First-principles data

tetragonal W5HfTa4 (P4/mmm) by GGA-PBEsol => density of states N(E) averaged over approximately E_F ± 0.2 eV 0.865 states/eV per atom, isotropic shear modulus μ (Hill approximation) 73.18 GPa, Hill-averaged Young's modulus 199.5 GPa, elastic tensor component C11 347.4 GPa, elastic tensor component C12 192.7 GPa, elastic tensor component C13 190.7 GPa
PtCu3Al4 (Im-3m) by HSE => density of states N(E) averaged over approximately E_F ± 0.2 eV 0.172 states/eV per atom